Calculated properties

1. Si–Sn bond cleavage in Si(OH)₃-SnH₃ (a cluster model of SiGeSn) by F⁻ in aqueous solution, with 3 extra explicit water molecules and 1 M etchant, via an associative route: ωB97M-V/C-PCM//B3LYP-D4 (remark: this method missed its lab check) reactant-complex free energy at 25 °C, referenced to the free reactants 11.2 kJ mol⁻¹, G_rel of the 1st TS (forming Si–F bond, 25 °C, zero at separated reactants) 27.6 kJ mol⁻¹, relative free energy ΔG of the adduct IM1 at 25 °C (separated reactants taken as zero) -0.9 kJ mol⁻¹, ΔG(separated reactants → Int2) at 25 °C, with the bond cleaved and a new substituent on the central atom -46.9 kJ mol⁻¹, Gibbs free energy of TS3 (H transfer) relative to the separated reactants at 25 °C -4.8 kJ mol⁻¹, Gibbs free energy of the product complex relative to the separated reactants at 25 °C -56.0 kJ mol⁻¹
2. Si(100)-(2×1) slab fully H-capped at the dimers, one H per dimer atom, etch step (*Si)2(*SiH)GeF + HF(g) + H2O(g) → (*Si)(*SiH)GeF2 + *SiH + H2O(g) (HF breaking the Ge-Si back bond, with H2O as the proton's relay; Ge in place of the reacting Si atom), in-plane supercell area: 1.18 nm2: r2SCAN+rVV10 equilibrium length of the newly formed Ge-F bond in the optimized product structure 1.74 Å, equilibrium length of the newly formed Si-H bond in the optimized product structure 1.49 Å
3. •Si≡O3 defect near the interface of SiO₂ on Si-strained Si₀.₇₅Ge₀.₂₅(001), 3.6 Å into the amorphous SiO2 from interface 2, total charge 0, reaction: Si• + HF → Si-F + H: LC-ωPBE (remark: one path at one site in one model; the released atom ends up bonded, not free; not checked against measurements) energy of the reaction-path starting point relative to the neutral dangling bond and HF at infinite separation -0.29 eV, transition-state energy relative to the isolated neutral dangling bond and gas-phase HF 0.79 eV, E(separated products) − E(separated reactants) -1.07 eV
4. rutile TiO2, (101) film strained 25% of the way to the lattice of IrO2, space group P21/c, the ideal rutile cell's axes, single domain at 0 K and fixed strain: r2SCAN+rVV10 with PBEsol's Born charges and ε∞ (remark: this method missed its lab check; undoped rutile TiO2 comes out much too soft) out-of-plane dielectric constant between fields of ±1 MV/cm 268, out-of-plane ΔP at 1 MV/cm 23.64 μC/cm², stored energy density U (E = 1 MV/cm, out of plane) 10.19 J/cm³
5. isolated neutral Ni–Tl diatomic system, energetically most favorable electronic state identified: scalar-relativistic r2SCAN ε_HOMO(R = 0.35 Å) -3.63 eV, ε_HOMO(R = 0.4 Å) -3.56 eV, ε_HOMO(R = 0.45 Å) -3.65 eV, ε_HOMO(R = 0.5 Å) -3.36 eV, ε_HOMO(R = 0.6 Å) -3.55 eV, ε_HOMO(R = 0.7 Å) -4.34 eV
6. wz-AlN:Zn,Zr with 8.33% Zn and 8.33% Zr as percentages of all cation sites, (0001) film, in-plane biaxial strain +1%, a single quasi-random Al₄₀Zn₄Zr₄N₄₈ configuration: DFT (r2SCAN) (remark: the same calculation in r2SCAN+rVV10 missed its lab check) thickness-extensional coupling factor squared, k_t² 10.4 %
7. bare ruthenium(0001), reaction [C4H9S]* + MoCl5 → Cl* + [C4H9S]MoCl4 at a full inhibitor layer of butanethiol (bound by BuSH → C4H9S* + ½ H2; 5.7 per nm²), less one molecule per cell,, 1.57 nm² slab cell, gas phase at 10 Pa: transition-state theory on optB88-vdW//r2SCAN+rVV10 (remark: not checked against measurements; from a constrained structure, not a true saddle; the adsorbed precursor is ionized, so this holds only at about one per cell; the top may be a constrained point on the way into the layer; with estimated vibrations) decadic logarithm of the rate coefficient in s⁻¹ for reaction out of the adsorbed state at 400 °C 8.0
8. the gas-phase dissociative ionization e⁻ + Ni(EtCp) → Ni + EtCp⁺ + 2 e⁻: PBE0-D3(BJ)//ωB97X-D3(BJ) (remark: not checked against measurements; a ground state's spin is unsure) thermodynamic threshold energy at 0 K 10.38 eV
9. rutile TiO2 [P42/mnm], Cu on Ti's site, charge -2, spin 1/2, about C2h symmetry, nucleus: O with 2 Ti at 1.85 to 1.94 Å and 1 Cu at 1.97 Å, 1.97 Å from the atom with the most spin, mean of 2 alike: r2SCAN on HSE06 geometries nuclear quadrupole coupling constant of ¹⁷O 2.28 MHz, net spin within the atom's Voronoi cell 0.087 electrons
10. HCl* + * → Cl* + H* on Al/Co-terminated CoAl(110), with * a surface site: harmonic transition-state theory on optB88-vdW//rev-vdW-DF2 (remark: the same calculation in rev-vdW-DF2 missed its lab check on barriers; the saddle is mainly another motion than the bond's breaking) log10 k_fwd (s⁻¹) at 200 °C 11.5, log10 k_fwd (s⁻¹) at 300 °C 11.6, log10 k_fwd (s⁻¹) at 400 °C 11.7, lg(k_rev/s⁻¹) at 300 °C, site-normalised, unit coverages -3.9, log10 γ at 300 °C, γ = reaction probability per gas-surface collision -0.3
11. CH* on Al/Rh-terminated RhAl(110): rev-vdW-DF2 d_min(C–Al), adsorbate C to surface Al 1.96 Å, d_min(C–Rh), adsorbate C to surface Rh 2.31 Å, C–H bond length in the adsorbate 1.10 Å
12. clean (111) surface of iridium, C atom (in C9H15Pt; bonded to 3 C and Pt) of the adsorbed product of the step Pt(MeCp)Me3 → C9H15Pt* + H* (Pt(MeCp)Me3 dissociates at a C-H bond of the ring's methyl), coverage = 0.98/nm2: r2SCAN+rVV10 (remark: the product may have lower forms) shortest C-C bond distance 1.45 Å, largest bonded C–C distance 1.46 Å, bond length d(C-Pt) 2.48 Å, vertical offset Δz from the highest non-H atom of the pre-adsorption surface 2.3 Å